Calculated properties

Compound  Space group  Method  Result
tetragonal Ba4As2S  I-42d  r²SCAN+rVV10 and r²SCAN  strongest infrared line wavenumber 99 cm⁻¹; integrated molar absorption coefficient of the strongest IR band 535 km/mol; total intensity of the IR-active modes 2340 km/mol; max. polar LO freq. 207 cm⁻¹
Heusler Co2FeGe  -  r²SCAN  lattice vibrational free energy at 50 K 39 meV per atom; lattice vibrational free energy at 100 K 37 meV per atom; lattice vibrational free energy at 200 K 25 meV per atom; lattice vibrational free energy at 298 K 2 meV per atom; lattice vibrational free energy at 600 K -110 meV per atom; lattice vibrational free energy at 1000 K -318 meV per atom
hexagonal MoS2  P-6m2  r²SCAN+SOC  intrinsic Seebeck coefficient along the a axis at 900 K -280 μV/K; intrinsic Scc(900 K) 371 μV/K
CuAu-ordered Ga0.5Al0.5As  -  r²SCAN  maximum thickness-shear electromechanical coupling coefficient k² 0.4 %; largest thin-film piezoelectric coefficient e31,f 0.15 C/m²; max. energy harvesting FoM 0.2 GPa
tetragonal Zn2GeS4  I-42m  r²SCAN  strongest infrared line wavenumber 302 cm⁻¹; integrated molar absorption coefficient of the strongest IR band 829 km/mol; total intensity of the IR-active modes 1922 km/mol; max. polar LO freq. 412 cm⁻¹
monoclinic YMnTeO6  C2/c  r²SCAN+U  root-mean-square displacement of Y along one axis at 298 K 0.070 angstrom; root-mean-square displacement of Mn along one axis at 298 K 0.066 angstrom; root-mean-square displacement of Te along one axis at 298 K 0.057 angstrom; root-mean-square displacement of O along one axis at 298 K 0.080 angstrom
rhombohedral Sr3FeScO6  R-3c  r²SCAN+U  root-mean-square displacement of Sr along one axis at 298 K 0.074 angstrom; root-mean-square displacement of Fe along one axis at 298 K 0.067 angstrom; root-mean-square displacement of Sc along one axis at 298 K 0.066 angstrom; root-mean-square displacement of O along one axis at 298 K 0.083 angstrom
eulytite-type Bi4Ge3O12  -  r²SCAN  lattice vibrational free energy at 50 K 62 meV per atom; lattice vibrational free energy at 100 K 59 meV per atom; lattice vibrational free energy at 200 K 46 meV per atom; lattice vibrational free energy at 298 K 25 meV per atom; lattice vibrational free energy at 600 K -77 meV per atom; lattice vibrational free energy at 1000 K -266 meV per atom